First-principles data

DFT-PBEsol gives Al2Se3S2 (Cm) (+1% uniaxial strain along [010]) an electron effective mass m* of 0.62 mₑ. DFT-HSE06 gives RbSeO$_{2}$F (P2$_{1}$/m) (remark: doubtful) an electron effective mass m* of 1.15 mₑ. LAK predicts that MgIn$_{2}$SiN$_{4}$ (I$\bar{4}$2m) (biaxial ε$_{∥}$ = +0.8%, (001) plane) has an electron effective mass m* of 0.22 mₑ. HLE17 gives Ag$_{3}$SO$_{4}$F (P$\bar{4}$3m) an electron effective mass m* of 0.51 mₑ. DFT (LDA) predicts that TiNBr (titanium nitride bromide) (R$\bar{3}$m) (biaxial ε$_{∥}$ = -0.75%, (0001) plane) has an electron effective mass m* of 1.32 mₑ. mTASK predicts that MgPb$_{2}$SnTe$_{3}$S (Pm) has an electron effective mass m* of 0.20 mₑ. DFT (LDA) predicts that C4F6 (R-3m) (at 4.5 GPa) has an electron effective mass m* of 2.74 mₑ. DFT-HSE06 gives SrO$_{6}$Br$_{2}$ (C2/c) (lattice fixed to that of BaO$_{6}$Br$_{2}$) (remark: doubtful) an electron effective mass m* of 1.25 mₑ. DFT-r2SCAN predicts that Al$_{3}$Cu$_{3}$SeS$_{5}$ (P31m) (lattice fixed to that of Sc$_{3}$Cu$_{3}$SeS$_{5}$) has an electron effective mass m* of 0.36 mₑ. r2SCAN+D3(BJ) gives C$_{6}$H$_{8}$B$_{2}$O$_{4}$ (P$\bar{1}$) an electron effective mass m* of 1.34 mₑ. DFT-PBEsol predicts that Sr$_{2}$OPo (P4/nmm) has an electron effective mass m* of 0.31 mₑ. DFT-HSE06 predicts that Lu$_{2}$O$_{3}$ (lutetium sesquioxide) (R$\bar{3}$c) has an electron effective mass m* of 0.39 mₑ.